{"compound": "tetragonal BaAu2O2", "space_group": "I41/amd, no. 141", "method": "DFT-HSE06", "calculated E_g [eV]": 2.67}
{"compound": "monoclinic Sr2Ca2I3Br5", "space_group": "Cm, no. 8", "method": "M05", "calculated E_g [eV]": 6.20}
{"compound": "orthorhombic LuRu2RhB2", "space_group": "Cmmm, no. 65", "method": "DFT-HSE06", "calculated E_g [eV]": 0.00}
{"compound": "Sn2Sb2Te5", "space_group": "P-3m1", "method": "DFT-HSE06", "calculated E_g [eV]": 0.48}
{"compound": "Ag2CdSiSe2Te2", "space_group": "Fmm2", "method": "DFT (LDA)", "calculated E_g [eV]": 0.00}
{"compound": "monoclinic Be2Cd2ZnHgS6", "space_group": "Cm, no. 8", "system": "shear strain of +2.25% between the [100] and [010] directions", "method": "DFT-HSE06", "calculated E_g [eV]": 2.35}
{"compound": "Pd2Au2Al", "space_group": "I4/mmm", "method": "DFT-r2SCAN", "calculated E_g [eV]": 0.00}
{"compound": "rhombohedral Ag2Ga2S3Se", "space_group": "R3m, no. 160", "system": "constrained to the In2Ga2S3Se lattice", "method": "HSE06+D3(BJ)", "calculated E_g [eV]": 0.00}
{"compound": "tetragonal ordered Mg0.4Cd0.6Se", "space_group": "I-4m2, no. 119", "method": "DFT-HSE06", "calculated E_g [eV]": 2.23}
{"compound": "triclinic Te2O2I7F", "space_group": "P1, no. 1", "method": "DFT (LDA)", "calculated E_g [eV]": 1.11}
{"compound": "3R-MoS2", "space_group": "R3m", "system": "+1.5% uniaxial strain along [11-20]", "method": "r2SCAN+D3(BJ)", "calculated E_g [eV]": 0.89}
{"compound": "YAuNiGe2", "space_group": "I-4m2", "method": "HSE03", "calculated E_g [eV]": 0.00}